- SiGe3(010) in Imm2, No. 44, H-capped slab of thickness 13.1 Å: DFT-PBEsol calculated lowest direct band-gap energy E_dir 0.308 eV
- B2 TiRu in Pm-3m, No. 221: DFT-PBE electronic density of states near the Fermi level (within about 0.4 eV) 0.297 states/eV per atom
- PtAgCuZn(110) in Pmm2, No. 25, slab thickness = 11.2 Å: DFT-r2SCAN (remark: doubtful: the k-mesh, or the interpolation on it, may be too coarse) work function φ 4.86 eV
- InAs (indium(III) arsenide) in P3m1, No. 156, neutral vacant As site (Va_As), In-rich chemical potentials, 36 atoms per supercell, biaxial ε∥ = +2% in (0001): MACE-MPA-0 (machine-learned potential) energy of formation 1.52 eV
- half-Heusler TaCoSb(110), slab thickness = 8.4 Å: PET-OMat-S (machine-learned potential) surface energy σ 0.93 J/m²
- InGa3P4 in R3m, neutral Ga vacancy (site 3 of 3), 32-atom cell, from the pure elements: PET-OMat-S+D3(BJ) (machine-learned potential) energy of formation 4.26 eV
- In3Ga4As7 in Cm, No. 8, neutral Ga-on-In antisite defect (Ga_In) (site 2 of 3), pure-element reservoirs, 42-atom supercell: MS2 (remark: doubtful: it includes the strain energy of another functional's geometry) energy of formation -0.13 eV
- YAgF4(11-20) in R-3m, No. 166, slab thickness = 4.0 Å: DFT-PBE E_vac − E_CBM 3.83 eV
- Ge2SiC in R3m, (11-20) surface, 5.3 Å film: DFT-PBE (remark: doubtful: it includes the strain energy of another functional's geometry) surface energy σ 0.70 J/m²
- In2GaAlO6 in P-6m2, No. 187, Mg substitutional on In (Mg_In), with 25% magnesium: DFT-HSE06 calculated largest energy gap near the Fermi level 2.854 eV, calculated energy gap between occupied and unoccupied states 0.000 eV, total spin magnetic moment of the cell 1 μ_B, maximum local spin moment 0.374 μ_B
- Nb3CN2(11-20) in P-6m2, No. 187, slab thickness = 7.5 Å: DFT-PBE work function φ 4.02 eV
- Zn2SSe(11-20) in P3m1, No. 156, slab thickness = 3.9 Å: DFT-PBEsol E_vac − E_CBM 3.19 eV
- BiSb3Se3Te3 in Pm, No. 6, 2D form, 2 layers thick: HSE06@PBE (remark: doubtful) ionization potential (IP) 4.72 eV
- PbSnI6 in R3, No. 146, 2D form, 1L: PBE+D3 E_vac − E_CBM 5.50 eV
- Li3Cd(110) in Fm-3m, No. 225, slab thickness = 13.9 Å: DFT-PBEsol average nearest-neighbor distance ⟨dNN⟩ 2.795 Å, vertical distance between the film's topmost and bottommost nuclei 11.99 Å, shortest interatomic distance d_min 2.768 Å
- Cs2AgVO4 in Cmc2_1, No. 36: r2SCAN+rVV10 (remark: doubtful: it includes the strain energy of another functional's geometry) enthalpy of formation -2.05 eV/atom
- ScInGa2O6 in P-3m1, No. 164, neutral Sc-on-Ga antisite defect (Sc_Ga), pure-element reservoirs, 30-atom supercell: DFT-PBEsol energy of formation -3.80 eV
- Si2GeSn in P-4m2, No. 115, neutral vacant Si site (Va_Si), pure-element reservoirs, 32-atom supercell: DFT-r2SCAN energy of formation 2.13 eV
- Hf2Ti2NbN5(010) in Imm2, No. 44, slab thickness = 8.8 Å: DFT-r2SCAN (remark: doubtful) electronic density of states near the Fermi level (within about 0.2 eV) 0.357 states/eV per atom
- Na2PtO3 in Fddd, No. 70, Al substitutional on Pt (Al_Pt), 1 in every 4 substituted: DFT-PBE maximum local spin moment 0.224 μ_B
- RbK2AgCr2O8 in P-3m1, No. 164: MACE-MPA-0 (machine-learned potential) excess enthalpy over a mechanical mixture of P-3m1 K3AgCr2O8 and P-3m1 Rb3AgCr2O8 -2.114 meV/atom
- 2H β-gallium(II) selenide, 2D form, 2 layers thick: HSE06+D3(BJ) ionization potential (IP) 5.93 eV [lab value: GaSe (phase not stated): ionisation energy 5.4 eV]
- Ge2BiSbTe5 in Cm, No. 8: PET-OMAD-S (machine-learned potential) max. Γ phonon freq. (computed cell) 159.6 cm⁻¹
- marcasite ruthenium diphosphide, neutral P self-interstitial (P_i), 24-atom supercell: DFT-PBEsol calculated energy gap between occupied and unoccupied states 0.000 eV
- Ta2S5 in C2/m, No. 12, 2D form, 1L: PBE+D3(BJ) energy of cleavage 0.44 J/m²
- K4BePAs in R3m, (11-20) surface, 5.7 Å film: RPBE+D3 E_vac − E_CBM 1.45 eV
- W2Mo2Se7Te in Pm, No. 6, 2D form, 2 layers thick: HSEsol calculated lowest direct band-gap energy E_dir 1.803 eV
- HfTi2N3 in P-3m1, No. 164: AM05 (remark: doubtful: it includes the strain energy of another functional's geometry) enthalpy of formation -2.02 eV/atom
- FeSi-type RhSn(001), slab thickness = 10.2 Å: DFT-PBEsol (remark: doubtful: it includes the strain energy of another functional's geometry) surface energy σ 1.21 J/m²
- corundum-type titanium sesquioxide(0001), slab thickness = 9.3 Å: WC surface energy σ 1.97 J/m²
- In3Ga3Te5Se in Pm, No. 6: SevenNet-l3i5 (machine-learned potential) atomic volume 28.2 A^3/atom
- TaTi2C3 in Immm: PET-MAD-S 1.6 (machine-learned potential) atomic volume 10.5 A^3/atom